1. CoNi3Si8 in Pm-3m: r2SCAN meta-GGA interband part of Im ε(ω) at a photon energy of 3 eV 23, interband part of Im ε(ω) at a photon energy of 5 eV 12